Pd5SnSe (P4/mmm), neutral Pd vacancy (VPd) (11-fold site), supercell size: 28 atoms, reference: pure elements by r2SCAN+rVV10 → formation energy 0.52 eV
TiRhPdGa (I-4m2), neutral Ti antisite on the Ga site (TiGa), supercell size: 32 atoms, reference: pure elements by DFT (r2SCAN) → formation energy 0.89 eV
Cd2OS (Pnma), neutral S vacancy (VS), supercell size: 32 atoms, reference: pure elements by DFT (r2SCAN) → formation energy 2.28 eV
HPbOI (C2/m), neutral F interstitial defect (F_{i}), supercell size: 32 atoms, reference: pure elements by rVV10 (remark: doubtful: the cell, or its vacuum, may be too small for this result) → formation energy -1.44 eV